- Sc2BiFeO6 (Cm), +2% (001) biaxial strain: DFT-PBEsol largest spin moment on one atom 3.827 μB, energy relative to the unstrained cell 2.914 meV/atom, mean in-plane stress, positive in tension 1.608 GPa
- V3WO8 (P2/m): DFT-PBEsol (remark: doubtful) largest spin moment on one atom 1.347 μB
- cobaltous oxide (R3m): DFT-PBEsol largest spin moment on one atom 2.022 μB [measured: CoO (NaCl type): ordered moment 3.8 μB (for Co, low temperature, type 2 structure, moment 11.5 deg from [001], neutron diffraction)]
- LaCo4B (P6/mmm): DFT-PBE largest spin moment on one atom 1.640 μB